| Compound | System | Functional | Remark | Result |
|---|---|---|---|---|
| bare TiN(100) | reaction Ru(EtCp)(NC4H4) → Ru(EtCp)* + NC4H4* (Ru(EtCp)(NC4H4) = (ethylcyclopentadienyl)(pyrrolyl)ruthenium), 1.16 nm² cell, gas at 10 Pa | transition-state theory on rev-vdW-DF2//r²SCAN+rVV10 | this method missed its lab check on sticking probabilities; a higher saddle may lie on the way; a lower, reacted state exists; an approximate top, which may be no true saddle; with estimated vibrations | Arrhenius activation energy of the reaction from the adsorbed state (250 °C) 1.13 eV; log10 of the rate constant of the reaction from the adsorbed state in s⁻¹ (250 °C) 2.3; log10 of the reverse rate constant in s⁻¹ (250 °C) -6.0; log10 of the reaction probability per collision (250 °C) -3.1 |
| clean (0001) facet of Ru | tricarbonyl(trimethylenemethane)ruthenium adsorbed on a full inhibitor layer of diethyl sulfide (bound by Et2S → C2H5S* + C2H5*; 2.5 per nm²), slab cell with a surface area of 1.57 nm² | transition-state theory on optB88-vdW//r²SCAN+rVV10 | not checked against measurements; with estimated vibrations | Arrhenius activation energy of molecular desorption (250 °C) 0.72 eV; log10 of the rate constant of molecular desorption in s⁻¹ (150 °C) 9.0; log10 of the rate constant of molecular desorption in s⁻¹ (250 °C) 10.6; log10 of the rate constant of molecular desorption in s⁻¹ (350 °C) 11.7 |
| OH/H2O-terminated GaN(0001), with OH on 3/4 and H2O on 1/4 of the topmost Ga atoms | reaction MoF6 → MoF5* + F*, 1.05 nm² slab cell, gas phase at 10 Pa | transition-state theory on rev-vdW-DF2//r²SCAN+rVV10 | this method missed its lab check on sticking probabilities; includes a surface proton's move; other bonds change too; the polar slab has an unscreened field; the product can fall back, so it assumes a further step that takes 1 s; the saddle may be that of another motion; the slab has a lower form; with estimated vibrations | log10 of the net rate per site in s⁻¹, ignoring competing reactions (150 °C) -1.3; log10 of the net rate per site in s⁻¹, ignoring competing reactions (250 °C) -0.7; log10 of the net rate per site in s⁻¹, ignoring competing reactions (350 °C) -1.7; log10 of the net rate per site in s⁻¹, ignoring competing reactions (450 °C) -3.4 |
| clean (111) facet of Cu | reaction HfCp(NMe2)3 → C11H22HfN3* + H* (by C-H scission; HfCp(NMe2)3 = (cyclopentadienyl)tris(dimethylamido)hafnium) at a full inhibitor layer of (dimethylamino)dimethyl(octyl)silane (bound by SiMe2(nOct)(NMe2) → SiC12H28N* + ½ H2; 1.3 per nm²), less one molecule per cell,, 1.48 nm² slab cell, gas phase at 10 Pa | transition-state theory on r²SCAN+rVV10 | not checked against measurements; with estimated vibrations | Arrhenius activation energy of the reaction from the adsorbed state (250 °C) 0.54 eV; log10 of the prefactor of the reaction from the adsorbed state in s⁻¹ (250 °C) 12.7; log10 of the rate constant of the reaction from the adsorbed state in s⁻¹ (250 °C) 7.6; log10 of the reverse rate constant in s⁻¹ (250 °C) 9.9; log10 of the reaction probability per collision (250 °C) 0.0 |
| H-passivated 4H-SiC(0001) with one H atom per top-layer Si | reaction Si-H* + Ru(PhEt)(Et-chd) → Si-Ru(PhEt)(Et-chd·H)* (Ru(PhEt)(Et-chd) = (1-ethyl-1,4-cyclohexadiene)(ethylbenzene)ruthenium), slab cell with a surface area of 0.98 nm² | HSE06-D3(BJ)//r²SCAN+rVV10 | not checked against measurements; on the hexagonally stacked one of this polytype's two terraces | reaction energy (from the separated reactants to the adsorbed products, with the surface annealed) 0.18 eV |
| clean (110) facet of W | Si2Cl6 adsorbed on a full inhibitor layer of aniline (bound by aniline → C6H6N* + ½ H2; 2.7 per nm²), less one molecule per cell,, slab cell with a surface area of 1.48 nm² | rev-vdW-DF2//r²SCAN+rVV10 | not checked against measurements | molecular adsorption energy (negative if bound) -0.70 eV |
| a-MoO3 with 4.1 OH/nm² (Mo native oxide model) | reaction Hf(MeCp)2Me2 → C14H19Hf* + H* (by C-H scission; Hf(MeCp)2Me2 = dimethylbis(methylcyclopentadienyl)hafnium), 1.46 nm² slab cell, gas phase at 10 Pa | transition-state theory on rev-vdW-DF2//r²SCAN+rVV10 | this method missed its lab check on sticking probabilities; a higher saddle may lie on the way; an unconfirmed saddle; an upper limit; one patch of a glass that a learned potential made; with estimated vibrations | log10 of the rate constant of the reaction from the adsorbed state in s⁻¹ (250 °C) -3.1 |
| bare Cu(111) vs. methylated a-SiO2 as a SiOCH model (2.8 nm⁻² Si-CH3, 1.4 nm⁻² OH) | initial uptake of dicarbonyl(cyclopentadienyl)(ethyl)ruthenium with no inhibitor, precursor supplied at 10 Pa | transition-state theory on rev-vdW-DF2//r²SCAN+rVV10 (no better than guessing on published processes) | this method missed its lab check on sticking probabilities; first steps on ideal surfaces, not a film's selectivity; one patch of a glass that a learned potential made; the limits are for a further step that takes 1 s or no time; the slab may have a lower form; this approach missed its lab check on selectivity; uptake on Cu(111) may be too low | lower limit of log10 of the uptake rate on Cu(111) over that on SiOCH (150 °C) 5.5; lower limit of log10 of the uptake rate on Cu(111) over that on SiOCH (250 °C) 3.8; lower limit of log10 of the uptake rate on Cu(111) over that on SiOCH (350 °C) 1.8 |
| pristine amorphous HfO2 | reaction [C6H7N]* + HfCl4 → [C6H7N]·HfCl4* at a full inhibitor layer of aniline (bound by aniline → C6H6N* + H*; 1.7 per nm²), slab cell with a surface area of 1.19 nm² | HSE06-D3(BJ)//r²SCAN+rVV10 | not checked against measurements; an unconfirmed saddle; one patch of a glass that a learned potential made | transition-state energy (relative to the separated reactants) -1.18 eV; activation barrier (from the adsorbed state) 1.48 eV |
| O-precovered Mo(110) (θ = 0.5 ML, threefold hollows, 2×1 structure) | inhibitor layer of aniline (bound by aniline → C6H6N* + ½ H2), 1.82 nm² supercell, coverage of 0.6 molecules/nm² | r²SCAN+rVV10 | - | work function 4.58 eV |
| disordered RuO2 layer on Ru(0001), with 3.8 OH per nm² (a model of ruthenium's native oxide) | reaction [C2H3O2]* + Ru(EtCp)2 → EtCp* + [C2H3O2]Ru(EtCp)* (Ru(EtCp)2 = bis(ethylcyclopentadienyl)ruthenium) at a full inhibitor layer of acetic acid (bound by AcOH + OH* → C2H3O2* + H2O; 3.8 per nm²), less one molecule per cell,, slab cell with a surface area of 1.57 nm² | rev-vdW-DF2//r²SCAN+rVV10 | not checked against measurements; a product has no bond to the surface, and might desorb; its electronic state is in doubt; one patch of a glass that a learned potential made; the reference layer relaxed to a lower form | reaction energy (from the separated reactants to the adsorbed products) 1.85 eV |
| w-CoO(0001) with a bridging OH density of 5.7 × 10¹⁴ cm⁻² (Co native oxide model) | reaction C6H11O* + H2 → C6H12O + H* at a full inhibitor layer of 3-hexyne (bound by hexyne + H* → C6H11*; 2.8 per nm²), 1.40 nm² slab cell, gas phase at 10 Pa | transition-state theory on r²SCAN+rVV10 | this method missed its lab check on layers' densities and losses | log10 of the net rate per site in s⁻¹, ignoring competing reactions (150 °C) -13.7; log10 of the net rate per site in s⁻¹, ignoring competing reactions (250 °C) -9.4; log10 of the net rate per site in s⁻¹, ignoring competing reactions (350 °C) -6.5; log10 of the net rate per site in s⁻¹, ignoring competing reactions (450 °C) -4.5 |